First-principles data

At the DFT-r2SCAN level, Ca6La6ScGa6Al6Hf6SbO48 in P1, No. 1 shows a modulus of rigidity of 70 GPa and a Young's modulus (Y) of 180 GPa.
According to DFT-r2SCAN, copper telluride (Cu5Te4) in Amm2, No. 38 has a modulus of rigidity of 19 GPa and a Young's modulus (Y) of 51 GPa.
According to DFT-PBEsol, yttrium niobium carbide (YNb5C6) in C2/m, No. 12 has a modulus of rigidity of 197 GPa and a Young's modulus (Y) of 479 GPa.
At the r2SCAN+rVV10 level, zirconium tin selenide (ZrSnSe3) in R-3, No. 148 shows a modulus of rigidity of 16 GPa and a Young's modulus (Y) of 44 GPa.
According to DFT-r2SCAN, ScGaTi2NbSbO12 in Cm, No. 8 has a modulus of rigidity of 100 GPa and a Young's modulus (Y) of 257 GPa.
At the DFT-r2SCAN level, scandium aluminum oxide (Sc4AlO3) in P6_3/mmc, No. 194 shows a modulus of rigidity of 99 GPa and a Young's modulus (Y) of 240 GPa.
At the r2SCAN+U level, Ca2CuNi2V3O12 in C2/c, No. 15 shows a modulus of rigidity of 51 GPa and a Young's modulus (Y) of 132 GPa.
According to r2SCAN+rVV10, ZrSe2 in Fd-3m has a modulus of rigidity of 26 GPa and a Young's modulus (Y) of 66 GPa.
According to DFT-r2SCAN, titanium tantalum nitride (Ti5Ta3N9) in P1, No. 1 has a modulus of rigidity of 189 GPa and a Young's modulus (Y) of 465 GPa.
According to r2SCAN+U, cesium manganese oxide (Cs2MnO2) in Ibam, No. 72 has a modulus of rigidity of 7 GPa and a Young's modulus (Y) of 19 GPa.
At the DFT-PBEsol level, Sr16Ni13H48 in Fm-3m shows a modulus of rigidity of 44 GPa and a Young's modulus (Y) of 111 GPa.
At the r2SCAN+rVV10 level, Sn2SbTe2 in R-3m, No. 166 shows a modulus of rigidity of 15 GPa and a Young's modulus (Y) of 38 GPa.